r2SCAN+rVV10 gives the B1 LiF(100)/tetragonal PbTiO3(100) interface a W_sep of 1.33 J m-2, a closest atomic contact across the interface of 2.08 angstrom and an interface dipole Δ of -0.606 eV.
r2SCAN+rVV10 with HSE06 band edges predicts that P63/mmc BN(0001) on Fm-3m CaTe(100) has a valence band offset Ev(BN) − Ev(CaTe) of -2.14 eV and a conduction band offset Ec(BN) − Ec(CaTe) of 1.35 eV.
DFT-HSE06 predicts that NH4NaLi2Lu3Be2F17 [No. 146] has a calculated lowest direct bandgap of 8.92 eV.
r2SCAN+rVV10 with HSE06 band edges gives the cubic SrF2(111)/monoclinic V2O5(001) interface a valence band offset Ev(SrF2) − Ev(V2O5) of 0.645 eV and a conduction band offset Ec(SrF2) − Ec(V2O5) of 6.88 eV.
r2SCAN+rVV10 with HSE06 band edges gives the cubic NaBr(110)/orthorhombic GeS(001) interface a valence band offset Ev(NaBr) − Ev(GeS) of -2.29 eV and a conduction band offset Ec(NaBr) − Ec(GeS) of 1.36 eV.
DFT-r2SCAN predicts that Sc4Cu2O [No. 139] has a weight gain in the first step of magnesium uptake of 3.8 %.
r2SCAN+rVV10 gives InGaAl2N4 [No. 31] a net magnetic moment μ of 0.00 Bohr magnetons per atom.
r2SCAN+U predicts that CaCu2O4 [No. 88] has a D_calc of 5.02 g/cc and an E_hull (compound itself excluded from the hull) of -44 meV atom⁻¹.
r2SCAN+rVV10 with HSE06 band edges gives F-43m GaSb(110) on F-43m ZnS(110) a valence band offset Ev(GaSb) − Ev(ZnS) of 1.82 eV and a conduction band offset Ec(GaSb) − Ec(ZnS) of -0.965 eV.
r2SCAN+rVV10 predicts that Y(0001)/LiYF4(112) (remark: this method failed a lab check: a work of adhesion's change between two substrates) has a W_sep of 0.960 J m-2, an adhesion energy Wad (capped at twice the metal's surface energy) of 0.957 J m-2 and a θc of 102 °.
r2SCAN+rVV10 predicts that the tetragonal PbClF(001)/tetragonal PrOCl(001) interface has a W_sep of 0.652 J m-2, a closest atomic contact across the interface of 3.07 angstrom and an interface dipole Δ of -0.348 eV.
r2SCAN+rVV10 with HSE06 band edges gives the chalcopyrite CuAlTe2(001)/cubic CdS(100) interface, lattice match 2 a valence band offset Ev(CuAlTe2) − Ev(CdS) of 1.58 eV and a conduction band offset Ec(CuAlTe2) − Ec(CdS) of 1.58 eV.
r2SCAN+rVV10 predicts that Rh(001)/SrO-terminated SrTiO3(001) (remark: this method failed a lab check: a work of adhesion's change between two substrates) has a W_sep of 1.22 J m-2, an adhesion energy Wad (capped at twice the metal's surface energy) of 1.22 J m-2 and a θc of 127 °.
DFT-r2SCAN gives Th2SnO2 [No. 139] a weight gain in the first step of aluminum uptake of 4.4 %.
DFT-r2SCAN gives Pa2HfSiN2 [No. 119] a D_calc of 12.31 g/cc, an E_hull (compound itself excluded from the hull) of 39 meV atom⁻¹, a cohesive energy of 7.00 eV atom⁻¹ and a DOS at the Fermi level of 0.48 per eV per atom.
r2SCAN+rVV10 predicts that the A15 Nb3Te(100)/TiO2(112) [I41/amd] interface has a closest atomic contact across the interface of 2.07 angstrom and an interface dipole Δ of -1.64 eV.
r2SCAN+rVV10 gives Fm-3m SrO(100) on Pnma Sr2Sn(100) a W_sep of 0.681 J m-2, a closest atomic contact across the interface of 2.45 angstrom and an interface dipole Δ of -1.18 eV.
r2SCAN+rVV10 with HSE06 band edges predicts that WTeS/WSe2 bilayer has a conduction band offset Ec(WTeS) − Ec(WSe2) of -0.839 eV.
r2SCAN+rVV10 with HSE06 band edges gives the NaCl-type LiI(100)/hexagonal BaAgSb(10-10) interface a valence band offset Ev(LiI) − Ev(BaAgSb) of -2.99 eV and a conduction band offset Ec(LiI) − Ec(BaAgSb) of 1.62 eV.
r2SCAN+rVV10 gives bilayer CuInP2Se6 (remark: this method failed a lab check: work of separation) a work of separation W_sep of 0.292 J m-2.
r2SCAN+rVV10 predicts that the B1 LiF(100)/orthorhombic CaSc2O4(100) interface has a W_sep of 0.573 J m-2, a closest atomic contact across the interface of 1.97 angstrom and an interface dipole Δ of 0.0375 eV.
r2SCAN+rVV10 with HSE06 band edges predicts that the trigonal HfS2(0001)/hexagonal Si3N4(0001) interface has a valence band offset Ev(HfS2) − Ev(Si3N4) of -0.578 eV and a conduction band offset Ec(HfS2) − Ec(Si3N4) of -4.52 eV.
r2SCAN+rVV10 predicts that the cubic AlAs(110)/bixbyite Lu2O3(110) interface has a W_sep of 1.10 J m-2, a closest atomic contact across the interface of 1.79 angstrom and an interface dipole Δ of 2.23 eV.
DFT-r2SCAN gives Hf3ZnN [No. 221] an elastic shear modulus of 72 GPa and an E of 189 GPa.